Compound	System	Theory	Result
SiCl2(OCH3)2 + CH3OH → SiCl(OCH3)3 + HCl (gas-phase protonolysis)	-	ωB97X-D3(BJ)	length of the first reactant's silicon–chlorine bond undergoing reaction 2.04 angstrom; Mayer bond order of the reacting Si-Cl bond in the first reactant 1.17; Hirshfeld atomic charge on silicon in reactant 1 0.46 e; d(H–O) of the reacting bond in the second reactant 0.96 angstrom; Mayer bond order of the second reactant's reacting hydrogen–oxygen bond 0.98
transition state for the gas-phase addition reaction OsO4 + SiH2Cl2 → OsO3(SiH2ClO)Cl	singlet reaction channel	ωB97X-D3(BJ)	bond-breaking Si···Cl distance 2.29 angstrom; bond order (Mayer) of the Si–Cl bond undergoing cleavage 0.73; length of the forming Os–Cl bond 2.67 angstrom; MBO of the forming Os–Cl bond 0.38; length of the forming Si–O bond 1.89 angstrom; MBO of the forming Si–O bond 0.60